compound  symmetry  case  method  result
Y2ON  R-3m  -  r2SCAN  shear modulus 111 GPa; Young's modulus 272 GPa
rhombohedral copper zinc scandium sulfide (CuZnScS3)  R3m, No. 160  -  an optimally tuned hybrid (PBE-based)  tuned share of exact exchange at short range 29.5 %; spread of the Wannier function that it's tuned on 2.15 Å²
rhombohedral yttrium gold sulfide (YAuS2)  R-3m, No. 166  (01-12)-oriented surface  r2SCAN+rVV10  surface energy 0.54 J/m2
(-1 1 1)-oriented triclinic C32H34BO4N surface  P1, No. 1  -  r2SCAN+D4  surface energy 0.09 J/m2
monoclinic ruthenium beryllium hydride (RuBe2H6)  C2/m, No. 12  -  r2SCAN  calculated band gap 1.93 eV
cubic PoRa  Fm-3m, No. 225  -  r2SCAN+rVV10  density 7.28 g/cm³; energy above competing phases -265 meV/atom; cohesive energy 3.81 eV/atom
orthorhombic holmium manganese oxide (Ho2Mn2O7)  Imm2, No. 44  -  r2SCAN+U  density 7.57 g/cm³; energy above competing phases 66 meV/atom
orthorhombic intermetallic La2Pb5Sn3  Cmmm, No. 65  -  r2SCAN  energy of formation -0.34 eV/atom
triclinic Ge5Nb12SiTe24  P-1, No. 2  -  r2SCAN+rVV10  volume 26.5 Å³/atom
tetragonal intermetallic Rh2NbGa  I4/mmm, No. 139  -  r2SCAN  energy of formation -0.69 eV/atom
rhombohedral thallium yttrium scandium telluride (Tl2YScTe4)  R-3m, No. 166  -  r2SCAN+rVV10  density 6.71 g/cm³; energy above competing phases 6 meV/atom; cohesive energy 4.07 eV/atom
LiCaY3GeS4  Cm  -  HSEsol  calculated band gap 0.58 eV
monoclinic Ge2O7Rb2Si  P2_1, No. 4  -  r2SCAN+rVV10  energy of formation -2.23 eV/atom
(11-21)-oriented trigonal ditantalum nitride surface  P-31m, No. 162  slab: large  r2SCAN  adsorption energy of H by r2SCAN -1.30 eV; adsorption energy of N by r2SCAN -2.94 eV; adsorption energy of H less that of N by r2SCAN 1.64 eV
wurtzite-stannite copper zinc germanium sulfide  Pmn2_1, No. 31  -  r2SCAN  shear modulus 37 GPa; Young's modulus 97 GPa
orthorhombic beryllium molybdenum oxide (BeMo2O4)  Pnma, No. 62  -  r2SCAN+U  bulk modulus 198 GPa